Calculated properties

At the DFT-PBEsol level, ordered W0.75Mo0.25O3 (space group Pmmm) ((010) in-plane biaxial strain of +1.6%, no out-of-plane cell relaxation) (remark: doubtful: the gap is so narrow that the bands may be inverted) shows a hole effective mass (harmonic mean over directions) of 1.748 m_e.
According to DFT-HSE06, CdGeLi2S4 (space group I-42m) (remark: doubtful) has a hole effective mass (harmonic mean over directions) of 0.703 m_e.
According to DFT-PBEsol, MgPb5S3Se3 (space group P4/mmm) (remark: doubtful: the gap is so narrow that the bands may be inverted) has a hole effective mass (harmonic mean over directions) of 0.119 m_e.
According to r2SCAN+rVV10, C5FeO5 (space group C2/c) (remark: doubtful) has a hole effective mass (harmonic mean over directions) of 5.988 m_e.
According to DFT-PBEsol, a 2D sheet of MgSSeSn has a hole effective mass (harmonic mean over directions) of 1.479 m_e.
According to rev-vdW-DF2, MgO3Ti (space group P4mm) (remark: doubtful) has a hole effective mass (harmonic mean over directions) of 1.421 m_e.
According to DFT-PBEsol, Ba2La2O5 (space group P21/c) (remark: doubtful) has a hole effective mass (harmonic mean over directions) of 2.765 m_e.
At the rev-vdW-DF2 level, BiBr3 (space group P21/c) (+1% uniaxial strain along [010], other dimensions held) (remark: doubtful) shows a hole effective mass (harmonic mean over directions) of 2.788 m_e.
According to DFT-PBEsol, wurtzite ZnSe (space group P63mc) (+3% uniaxial strain along [11-20], other dimensions held) has a hole effective mass (harmonic mean over directions) of 0.257 m_e, a strain energy per atom of 6.275 meV per atom and a stress along the uniaxial loading direction (positive for tension) of 2.927 GPa. Experiment gives unstrained ZnSe (F-43m) a hole mass of 0.6 m_e (density-of-states).
At the DFT-r2SCAN level, Ca4O10Ti3 (space group I4/mmm) (P = 20 GPa) shows a hole effective mass (harmonic mean over directions) of 1.223 m_e.
According to DFT-PBEsol, ordered In0.5Ga0.25Al0.25P (space group R3m) (-1.6% isotropic strain within the (0001) plane) has a hole effective mass (harmonic mean over directions) of 0.226 m_e, a strain energy per atom of 5.971 meV per atom and a direction-averaged in-plane stress σ_ip (positive for tension) of -2.629 GPa.
At the DFT-r2SCAN level, C4H5F2NO2 (space group P21/c) (remark: doubtful) shows a hole effective mass (harmonic mean over directions) of 7.878 m_e.
According to DFT-PBEsol, ordered Rb0.5K0.5HSO3 (space group P1) (remark: doubtful) has a hole effective mass (harmonic mean over directions) of 4.409 m_e.
According to rev-vdW-DF2, ordered Sn0.5Ge0.5Se (space group Pmn21) (under uniaxial strain of +0.5% in the [100] direction) has a hole effective mass (harmonic mean over directions) of 0.224 m_e, a strain energy per atom of 0.088 meV per atom and a stress along the uniaxial loading direction (positive for tension) of 0.243 GPa.
According to DFT-PBEsol, BaNO2Ta (space group Imma) has a hole effective mass (harmonic mean over directions) of 0.249 m_e.
At the revTPSS level, AlMg2NbO6 (space group Fm-3m) (remark: doubtful) shows a hole effective mass (harmonic mean over directions) of 1.394 m_e.
According to optPBE-vdW, ordered Sc0.6Ga0.4N (space group I-4m2) has a hole effective mass (harmonic mean over directions) of 1.075 m_e.
At the DFT-r2SCAN level, ordered Sn0.5Ge0.0625Si0.4375 (space group P-4) (remark: doubtful: the gap is so narrow that the bands may be inverted) shows a hole effective mass (harmonic mean over directions) of 0.105 m_e.
At the DFT-PBEsol level, InO2Tl (space group Ima2) shows a hole effective mass (harmonic mean over directions) of 1.001 m_e.
According to r2SCAN+D3(BJ), CH3F (space group P21/c) (remark: doubtful) has a hole effective mass (harmonic mean over directions) of 2.894 m_e.
At the DFT-PBEsol level, 3R-CuLaO2 (remark: doubtful) shows a hole effective mass (harmonic mean over directions) of 1.943 m_e.
According to DFT-PBEsol, LiNbO3-type O3SnZn has a hole effective mass (harmonic mean over directions) of 2.215 m_e.
According to DFT (LDA), In4AlP4Sb (space group Imm2) (at 1 GPa) (remark: doubtful: the gap is so narrow that the bands may be inverted) has a hole effective mass (harmonic mean over directions) of 0.104 m_e.
According to mTASK, C6H3I3 (space group P212121) (P = 3 GPa) has a hole effective mass (harmonic mean over directions) of 1.261 m_e.